Within ωB97X-D3(BJ), the gas-phase insertion pathway from InF3 + SiH2 to In(SiH2F)F2 is found to have a In-F distance (reacting bond in the first reactant) of 1.92 Å, a In-F Mayer bond order (reacting bond in the first reactant) of 0.91 and a Hirshfeld charge on the In in the first reactant of 0.99 e.